First-principles data

crystal & space group & system & lab value & method & result \\
\hline
Hf22In13Ga7 & I4mm & - & - & r2SCAN & volume per atom 20.7 A^3/atom \\
Mn & I$\bar{4}$3m & - & Mn (β, P4332): formation enthalpy 2 kJ/mol (298 K) & r2SCAN & E$_{form}$ 0.12 eV/atom \\
Cs$_3$Mn$_3$InAsF$_9$ & C222 & - & - & HSE06 & calculated electronic band gap 2.70 eV \\
ScGaTiO$_5$ & P2$_1$/c & spin polarization neglected & - & r²SCAN+U & volume per atom 11.8 A^3/atom \\